DFT results

| compound | symmetry | case | method | result |
|---|---|---|---|---|
| FeCoPdNi | Pmmm, no. 47 | - | DFT (PBEsol) | longest Ni bond length in the first coordination shell 2.572 angstrom |
| TiMo2NiSi4 | Pm, no. 6 | -1% uniaxial strain along [100] | DFT (PBE) | longest Ni bond length in the first coordination shell 2.552 angstrom; mean lateral strain ε_lat 0.344 % |
| PtNiGe2 | P21/c | -3.6% uniaxial strain along [001] | DFT (PBEsol) | longest Ni bond length in the first coordination shell 2.925 angstrom; mean lateral strain ε_lat 1.503 % |
| PdNiGe2 | Pmn21, no. 31 | +1% uniaxial strain along [010] | DFT (PBE) | longest Ni bond length in the first coordination shell 3.012 angstrom |
| PtNiGeSi | P21, no. 4 | -2.25% uniaxial strain along [100] | DFT (PBE) | longest Ni bond length in the first coordination shell 3.112 angstrom; mean lateral strain ε_lat 1.175 % |
| Ni5Ge3 | C2/c, no. 15 | -1% uniaxial strain along [001] | DFT (PBEsol) | longest Ni bond length in the first coordination shell 2.871 angstrom; mean lateral strain ε_lat 0.332 % |
| PtNi3Si4 | Pm, no. 6 | +1% biaxial strain in the (001) plane | DFT (PBEsol) | longest Ni bond length in the first coordination shell 2.749 angstrom; lattice strain perpendicular to the (001) planes -1.058 % |
| RuNi3Ge4 | Pm, no. 6 | +2.4% uniaxial strain along [001] | DFT (PBEsol) | longest Ni bond length in the first coordination shell 2.897 angstrom; mean lateral strain ε_lat -0.759 % |
| CoPtPdNi | Pm, no. 6 | -0.5% biaxial strain in the (001) plane | DFT (PBEsol) | longest Ni bond length in the first coordination shell 2.720 angstrom; lattice strain perpendicular to the (001) planes 0.601 % |
| Ru3Ni | Immm, no. 71 | at 4.5 GPa | DFT (PBEsol) | longest Ni bond length in the first coordination shell 2.739 angstrom; volumetric change -1.438 % |
| HfZrNi2Si4 | Pm | -3% biaxial strain in the (001) plane | DFT (LDA) | longest Ni bond length in the first coordination shell 2.589 angstrom; lattice strain perpendicular to the (001) planes 3.564 % |
| RuPdNi2Si4 | Pm | +1.5% uniaxial strain along [010] | DFT (PBEsol) | longest Ni bond length in the first coordination shell 2.449 angstrom; mean lateral strain ε_lat -0.495 % |